* reaction Ru(dmbd)(CO)2* → Ru(CO)2* + dmbd* on Ru(10-15), dmbd: 2,3-dimethylbutadiene: r²SCAN+rVV10//rev-vdW-DF2 (remark: this method puts whole depositions too far uphill; a bond is so stretched that an adsorbate may be little more than its pieces) reaction energy (each species adsorbed separately) -0.08 eV
* reaction HCOOH* + Br* → HCOO* + HBr* on Mo(110) precovered with 5.3 Br per nm², slab cell with a surface area of 1.12 nm²: optB88-vdW//rev-vdW-DF2 (remark: not checked against measurements; the layer rearranges into a higher form than its reference, and a lower one may exist) reaction energy (each species adsorbed separately) 0.86 eV